compound	symmetry	system	functional	cleavage energy [J/m2]
ZrTi₃Te₈	R-3m, #166	free-standing 2D crystal, 2 layers	r2SCAN+D3(BJ)	0.38
NbVS₅	P2₁/m, #11	free-standing 2D crystal, 2 layers	r2SCAN+D3(BJ)-ATM	0.35
Bi₂Sb₂S₃Te₃	Pm, #6	free-standing 2D crystal, 2 layers	r2SCAN+D3(BJ)+SOC	0.29
1T-calcium iodide	-	free-standing 2D crystal, 1 layer	rVV10	0.23
AgP₂F₁₂	P-1, #2	free-standing 2D crystal, 1 layer	vdW-DF-cx	0.36
W₂S₃Te	C2/m, #12	free-standing 2D crystal, 2 layers	r2SCAN+D3(BJ)	0.49
In₂Te₅ (diindium pentatelluride)	C2/m, #12	free-standing 2D crystal, 3 layers	HSE06+D3	0.21
NiS2	P21/c	sheet, 4 layers	r2SCAN+rVV10	0.50
TiS₂ (titanium(IV) sulfide)	P6₃mc, #186	free-standing 2D crystal, 5 layers	HSE06+D3	0.29
ReTe₂ (rhenium ditelluride)	P-1, #2	free-standing 2D crystal, 2 layers	HSE06+D3	0.33
AgHS	Aem2, #39	free-standing 2D crystal, 1 layer	r2SCAN+D3(BJ)	0.33
LiZnCl3	C2/m	sheet, 2 layers	HSE06+D3	0.17
WMoSeTe₃	Pmn2₁, #31	free-standing 2D crystal, 2 layers	r2SCAN+rVV10	0.39
Li₂PdBr₆	P-31m, #162	free-standing 2D crystal, 2 layers	HSE06+D3	0.14
Sn2SSe	Pmc21	sheet, 4 layers	r2SCAN+rVV10	0.50
W₃Mo₂S₇Se₃	Cm, #8	free-standing 2D crystal, 1 layer	rVV10	0.46